Simulation summary

When the F_Mo–N_i pair (with F off-center) in Mo (Im-3m) (pair at 2.51 Å in a cell of 108 lattice sites, no bridging host atoms, 5 Mo in the first shell of F, 5 in that of N) is calculated with r²SCAN (remark: not checked against measurements; may include binding to the vacancy beside F; the interaction reaches far, so further shells and periodic images may matter), the binding energy Eb (positive values indicate an attractive interaction) is 1.903 eV.

When a pair of substitutional nickel (replacing copper) and interstitial boron atoms in Cu (Fm-3m) (108-site cell, d_pair = 1.84 Å, 4 host neighbors in common, CN(B–Cu) = 5) is calculated with PBEsol on rescaled r2SCAN geometries (remark: not checked against measurements; the lone B has another site of nearly the same energy), the binding energy Eb (positive values indicate an attractive interaction) is 0.445 eV.

We ran r2SCAN+rVV10 on one Cs atom on a free-standing octahedral (1T) HfS2 monolayer missing one S atom from the upper face and a nearest S atom from the lower face (remark: this method missed its lab check) and found that its E_sheet + E_free atom − E_sheet+atom at the most stable site is 2.88 eV, its ΔETS for atom permeation, referenced to the gas-phase atom is 0.96 eV, its adsorption energy at the most stable site relative to bulk Cs, negative if more stable than the bulk is -2.10 eV, its energy relative to bulk Cs at the transition state for passing through is 1.73 eV, its energy of the most strongly bound site measured from the adatom state on the pristine sheet is 0.12 eV and its transition-state energy for passing through the sheet, relative to an adatom on the pristine sheet is 3.96 eV.

When the As-C pair (As on Si's site and C off-centre on a vacant Ni site) in NiSi (Pnma) (MnP type structure, 96-site supercell, 4.22 Å apart, on lattice sites 3.48 Å apart, sharing no host neighbours, C beside 4 Si and 1 Ni) is calculated with r²SCAN (remark: not checked against measurements; may include binding to the vacancy beside C; the interaction reaches far, so further shells and periodic images may matter), the binding energy Eb (positive values indicate an attractive interaction) is -0.083 eV.

When the Mo-F complex (substitutional Mo and off-center substitutional F on two Ru sites) in Ru (P6_3/mmc) (cell with 96 lattice sites, actual separation 2.08 Å, nominal site separation 2.65 Å, 2 bridging host atoms, F 2-fold coordinated to Ru) is calculated with RPBE on rescaled r2SCAN geometries (remark: the same calculation in r2SCAN missed its lab check on indium's pairs in Cu and Ag; may include binding to the vacancy beside F; the interaction reaches far, so further shells and periodic images may matter), the binding energy Eb (positive values indicate an attractive interaction) is 0.410 eV.

We ran rev-vdW-DF2 on r2SCAN+rVV10 geometries on one Re atom on suspended single-layer 1H-WSe2 with a vacancy cluster of one W plus its six nearest-neighbour Se atoms (remark: the same calculation in r2SCAN+rVV10 missed its lab check; the empty opening is metastable) and found that its E_sheet + E_free atom − E_sheet+atom at the most stable site is 7.92 eV and its energy of the most strongly bound site measured from the adatom state on the pristine sheet is -6.97 eV.

We ran rev-vdW-DF2 on r2SCAN+rVV10 geometries on one Re atom on suspended single-layer 1H-MoTe2 with two vertically aligned Te vacancies, one per face (remark: the same calculation in r2SCAN+rVV10 missed its lab check) and found that its E_sheet + E_free atom − E_sheet+atom at the most stable site is 5.87 eV and its energy of the most strongly bound site measured from the adatom state on the pristine sheet is -4.34 eV.

When one Ca atom on free-standing monolayer 1H-MoSe2 with two neighbouring empty Se columns is calculated with RPBE on r2SCAN+rVV10 geometries (remark: the same calculation in r2SCAN+rVV10 missed its lab check), the E_sheet + E_free atom − E_sheet+atom at the most stable site is 3.58 eV, the ΔETS for atom permeation, referenced to the gas-phase atom is -2.22 eV, the energy of the most strongly bound site measured from the adatom state on the pristine sheet is -3.14 eV and the transition-state energy for passing through the sheet, relative to an adatom on the pristine sheet is -1.78 eV.